{"formula": "amorphous SiCN:H with a hydrogen content of 21 at.% (simulation cell Si46N32C26H28)", "case": "reaction Si-H + H2 → Si-H + H2 of one molecule with one Si-H bond, at one 1.46 Å bond picked for a low product, with the attacked Si bonded to 1 H, 2 N and 1 C, and the leaving H to 1 Si, with the molecule beside it, before it reacts", "xc": "r²SCAN+rVV10", "remark": "the glass is a bond-switching model", "Si···H separation of the attacked centre and the leaving atom [Å]": 1.46, "distance of the molecule's attacking hydrogen atom from the attacked silicon atom [Å]": 6.27, "interatomic distance between the reacting molecule's attacking H and the migrating H [Å]": 0.75, "distance between the leaving H and the transferred H [Å]": 6.70}